| formula | space group | method | result |
|---|---|---|---|
| N2H8VF5 | Pnma, No. 62 | r2SCAN+U+rVV10 shifted to the HSE06 gap | static refractive index n(0) 1.49; electronic dielectric constant 2.21; n(589 nm) 1.50; long-wavelength birefringence 0.027; Δn at 589 nm 0.029; Abbe number 77 |
| C11H16N2O6Zn | P1, No. 1 | r2SCAN+rVV10 shifted to the HSE06 gap | static refractive index n(0) 1.66; electronic dielectric constant 2.75; n(589 nm) 1.68; long-wavelength birefringence 0.206; Δn at 589 nm 0.222; Abbe number 43 |
| Mn3VO6 | Cmc21 | r2SCAN+U shifted to the HSE06 gap | static refractive index n(0) 2.17; electronic dielectric constant 4.72; n(589 nm) 2.27; long-wavelength birefringence 0.123; Δn at 589 nm 0.139; Abbe number 15 |
| ScTm2K3Se6 | C2/m, No. 12 | r2SCAN+rVV10 shifted to the HSE06 gap | static refractive index n(0) 2.31; electronic dielectric constant 5.34; n(589 nm) 2.46; long-wavelength birefringence 0.135; Δn at 589 nm 0.194; Abbe number 10 |
| Sr3O5C | I4/mcm, No. 140 | r2SCAN shifted to the HSE06 gap | static refractive index n(0) 1.79; electronic dielectric constant 3.20; n(589 nm) 1.81; long-wavelength birefringence 0.001; Δn at 589 nm 0.001; Abbe number 60 |
| VLaF5 | C2/c, No. 15 | r2SCAN+U shifted to the HSE06 gap | static refractive index n(0) 1.50; electronic dielectric constant 2.26; n(589 nm) 1.52; long-wavelength birefringence 0.046; Δn at 589 nm 0.056; Abbe number 36 |
| TiPuBa2O6 | Fm-3m, No. 225 | r2SCAN shifted to the HSE06 gap | static refractive index n(0) 2.13; electronic dielectric constant 4.52; n(589 nm) 2.19; Abbe number 23; photon energy at which the direct absorption coefficient reaches 1 μm⁻¹ 3.60 eV; calculated absorption onset relative to the band gap 0.17 eV |
| La2Ti3O9 | P-1 | r2SCAN shifted to the HSE06 gap | static refractive index n(0) 2.10; electronic dielectric constant 4.42; n(589 nm) 2.15; long-wavelength birefringence 0.091; Δn at 589 nm 0.101; Abbe number 29 |
| LiCl2 | P-1, No. 2 | r2SCAN+rVV10 shifted to the HSE06 gap | static refractive index n(0) 1.81; electronic dielectric constant 3.26; n(589 nm) 1.86; long-wavelength birefringence 0.563; Δn at 589 nm 0.655; photon energy at which the direct absorption coefficient reaches 1 μm⁻¹ 4.39 eV |
| SnK2TeO6 | R3, No. 146 | r2SCAN shifted to the HSE06 gap | static refractive index n(0) 1.74; electronic dielectric constant 3.02; n(589 nm) 1.76; long-wavelength birefringence 0.035; Δn at 589 nm 0.039; Abbe number 41 |
| CuInHfS4 | Imma | r2SCAN shifted to the HSE06 gap | static refractive index n(0) 2.89; electronic dielectric constant 8.33; n(589 nm) 3.31; long-wavelength birefringence 0.132; Δn at 589 nm 0.317; photon energy at which the direct absorption coefficient reaches 1 μm⁻¹ 1.42 eV |
| PaCaLiF8 | I-4, No. 82 | r2SCAN shifted to the HSE06 gap | static refractive index n(0) 1.53; electronic dielectric constant 2.35; n(589 nm) 1.55; long-wavelength birefringence 0.034; Δn at 589 nm 0.036; Abbe number 57 |
| C12H12N2 | P-1, No. 2 | r2SCAN+rVV10 shifted to the HSE06 gap | static refractive index n(0) 1.79; electronic dielectric constant 3.20; n(589 nm) 1.84; long-wavelength birefringence 0.335; Δn at 589 nm 0.383; Abbe number 20 |
| NpScLi2O6 | R3, No. 146 | r2SCAN shifted to the HSE06 gap | static refractive index n(0) 2.18; electronic dielectric constant 4.75; n(589 nm) 2.28; long-wavelength birefringence 0.008; Δn at 589 nm 0.004; Abbe number 15 |
| ordered CdTe0.25Se0.75 | P-43m, No. 215 | r2SCAN+rVV10 shifted to the HSE06 gap | static refractive index n(0) 2.55; electronic dielectric constant 6.51; n(589 nm) 2.73; photon energy at which the direct absorption coefficient reaches 1 μm⁻¹ 1.42 eV; calculated absorption onset relative to the band gap 0.02 eV; photon energy at which the direct absorption coefficient reaches 10 μm⁻¹ 2.91 eV |
| Al2BaSiS6 | P1, No. 1 | r2SCAN shifted to the HSE06 gap | static refractive index n(0) 2.18; electronic dielectric constant 4.77; n(589 nm) 2.26; long-wavelength birefringence 0.027; Δn at 589 nm 0.031; Abbe number 23 |